Simulation summary

C15 Al2Sc (Fd-3m), r2SCAN structure / LAK / product ρλ of resistivity and mean free path (constant mean free path) 13.8 ×10⁻¹⁶ Ω m²
Ca₂InPd₂ (C2/c), r2SCAN structure, axes b < c < a / PBEsol / product ρλ of resistivity and mean free path (constant mean free path, from the conductivity's mean over directions) 30.4 ×10⁻¹⁶ Ω m²
Hf5CuSb3 (P63/mcm), r2SCAN structure / r²SCAN / product ρλ of resistivity and mean free path (constant mean free path, along a) 35.5 ×10⁻¹⁶ Ω m² / product ρλ of resistivity and mean free path (constant mean free path, along c) 12.8 ×10⁻¹⁶ Ω m² / product ρλ of resistivity and mean free path (constant mean free path, from the conductivity's mean over directions) 22.3 ×10⁻¹⁶ Ω m²
alpha-nickel diarsenide, r2SCAN structure, axes a < b < c / PBEsol / product ρλ of resistivity and mean free path (constant mean free path, along a) 53.4 ×10⁻¹⁶ Ω m² / product ρλ of resistivity and mean free path (constant mean free path, along b) 49.3 ×10⁻¹⁶ Ω m² / product ρλ of resistivity and mean free path (constant mean free path, along c) 36.2 ×10⁻¹⁶ Ω m² / product ρλ of resistivity and mean free path (constant mean free path, from the conductivity's mean over directions) 45.0 ×10⁻¹⁶ Ω m²
Ca₂InPt₂ (C2/c), r2SCAN structure, axes b < c < a / r2SCAN with spin–orbit coupling / product ρλ of resistivity and mean free path (constant mean free path, from the conductivity's mean over directions) 36.2 ×10⁻¹⁶ Ω m²
Ca₂Pd₃Sb₄ (I4/mmm), r2SCAN structure / PBEsol / product ρλ of resistivity and mean free path (constant mean free path, along a) 14.6 ×10⁻¹⁶ Ω m² / product ρλ of resistivity and mean free path (constant mean free path, along c) 63.8 ×10⁻¹⁶ Ω m² / product ρλ of resistivity and mean free path (constant mean free path, from the conductivity's mean over directions) 19.7 ×10⁻¹⁶ Ω m²
B2 HfRh, r2SCAN structure / r²SCAN (remark: the lattice has imaginary phonons at 295 K in one or more functionals) / product ρλ of resistivity and mean free path (constant mean free path) 6.21 ×10⁻¹⁶ Ω m²
Au₂SnY₂ (P4₂/mnm), r2SCAN structure / r2SCAN with spin–orbit coupling / product ρλ of resistivity and mean free path (constant mean free path, along a) 44.2 ×10⁻¹⁶ Ω m² / product ρλ of resistivity and mean free path (constant mean free path, along c) 18.4 ×10⁻¹⁶ Ω m² / product ρλ of resistivity and mean free path (constant mean free path, from the conductivity's mean over directions) 30.2 ×10⁻¹⁶ Ω m²
B₂BaRh₂ (I4/mmm), r2SCAN structure / LAK / product ρλ of resistivity and mean free path (constant mean free path, along a) 23.3 ×10⁻¹⁶ Ω m² / product ρλ of resistivity and mean free path (constant mean free path, along c) 48.0 ×10⁻¹⁶ Ω m² / product ρλ of resistivity and mean free path (constant mean free path, from the conductivity's mean over directions) 28.1 ×10⁻¹⁶ Ω m²
LaFe4P12 (Im-3), r2SCAN structure / PBEsol / product ρλ of resistivity and mean free path (constant mean free path) 36.3 ×10⁻¹⁶ Ω m²
Pb₂Y (Cmcm), r2SCAN structure, axes c < a < b / LAK / product ρλ of resistivity and mean free path (constant mean free path, along a) 17.2 ×10⁻¹⁶ Ω m² / product ρλ of resistivity and mean free path (constant mean free path, along b) 20.2 ×10⁻¹⁶ Ω m² / product ρλ of resistivity and mean free path (constant mean free path, along c) 11.6 ×10⁻¹⁶ Ω m² / product ρλ of resistivity and mean free path (constant mean free path, from the conductivity's mean over directions) 15.5 ×10⁻¹⁶ Ω m²
GaNiZr (P6̄2m), r2SCAN structure / PBEsol / product ρλ of resistivity and mean free path (constant mean free path, along a) 151 ×10⁻¹⁶ Ω m² / product ρλ of resistivity and mean free path (constant mean free path, along c) 9.23 ×10⁻¹⁶ Ω m² / product ρλ of resistivity and mean free path (constant mean free path, from the conductivity's mean over directions) 24.7 ×10⁻¹⁶ Ω m²